DFT results

r²SCAN predicts that diffusion of the pair of substitutional S and a vacancy on Ru sites along the Σ7 (321)[-111] symmetric tilt grain boundary in CsCl-type RuAl (remark: not checked against measurements; the defect's lowest form includes an antisite, and might come apart) has an energy of the defect at the boundary minus that of the same defect in bulk RuAl of -1.50 eV.